Simulation summary

Formula	System	Method	Remark	Segregation energy referenced to the identical defect in bulk TiSi₂ (negative values favor segregation) [eV]
diffusion of the Ti vacancy along the (113) twin boundary in C54 TiSi2	with a the shortest axis and c the longest	r2SCAN meta-GGA	not checked against measurements	-1.60